{"compound": "Al6Ga2Mn", "space_group": "P-6", "method": "DFT-HSE06", "remark": "doubtful: it includes the strain energy of another functional's geometry", "total energy with respect to the P-62m configuration with 0% unlike-atom pairs [meV/atom]": 69.39}
{"compound": "S2Sc6Zn", "space_group": "P-6", "method": "PET-OMat-S (machine-learned potential)", "total energy with respect to the P-62m configuration with 0% unlike-atom pairs [meV/atom]": -65.26}